LuAP (Imma)
functional: HSE06
calculated widest gap near the Fermi level: 6.299 eV
calculated gap between filled and empty levels: 6.299 eV

Ba$_{2}$Cu$_{3}$O$_{5}$ (100) surface (Cmmm), 4.0 Å thick layer
functional: HSE06
remark: doubtful: it includes the strain energy of another functional's geometry
surface energy: 0.6 J/m²

CaAg2Si2 (Fmmm)
functional: PBEsol
volume: 19 Å³ per atom

SrIrSi (001) surface (P2$_{1}$3), 12.9 Å thick layer
functional: HSEsol
work function: 2.9 eV

Ti$_{3}$AsSe$_{3}$ (0001) surface (P6$_{3}$/m), 3.5 Å thick layer
functional: r2SCAN
surface energy: 0.6 J/m²

In$_{2}$Si$_{2}$Te$_{5}$S, freestanding sheet
functional: r2SCAN
remark: doubtful: the cell and its end members may not have kept one structure
energy of mixing from InSiTe3 and InSiS3 as such sheets: 13.17 meV/atom

Nb$_{2}$Fe (I4/mcm), Mn at the Fe position, 1 in every 8 substituted
functional: HSE06
remark: doubtful: the cell isn't fully relaxed
substitution energy: 0.8 eV

MgZn3In4As4Se4 (R3m)
functional: PET-OMat-S (machine-learned potential)
elastic Debye temperature: 239.6 K

Ti$_{3}$Ni$_{2}$ (110) surface (P4/mmm), 4.2 Å thick layer
functional: r2SCAN
work function: 4.0 eV

Ti$_{3}$Mn$_{4}$Cr (Im$\bar{3}$m)
functional: r2SCAN
remark: doubtful
energy of formation: 0.1 eV per atom

Hf$_{2}$ZrTiN$_{2}$ (010) surface (Amm2), 7.5 Å thick layer
functional: HSE06
remark: doubtful: it includes the strain energy of another functional's geometry
surface energy: 2.4 J/m²

Ca2Mg5As3N2 (I4/mmm)
functional: HSE12s
density of states within about 0.4 eV of the Fermi level: 0.448 states/eV per atom

Ta$_{3}$Te$_{4}$ (P6$_{3}$/m)
functional: r2SCAN
lattice constant a: 10.78 Å
lattice constant c: 3.636 Å
density: 9.556 g/cm³
mean distance to the nearest neighbour: 2.810 Å
shortest distance between two atoms: 2.789 Å

MnCuSn2S6 (Pm)
functional: rMS-RPBEl
remark: doubtful: it includes the strain energy of another functional's geometry
energy of formation: -0.2 eV per atom

KHgTlTe (110) surface (F$\bar{4}$3m), 8.5 Å thick layer
functional: TASK
remark: doubtful: the cells may differ in a second way, such as a distortion that only some of them made, so their differences needn't come from the stated change
electron affinity: 2.0 eV

YRh$_{2}$Pt (C2/m), Co at the Pt position (site 1 of 2), 1 in every 9 substituted
functional: HSE06
density of states within about 0.4 eV of the Fermi level: 0.467 states/eV per atom
spin polarisation near the Fermi level: -1.57 %
net spin moment of the cell: 1.634 μB
largest spin moment on one atom: 2.190 μB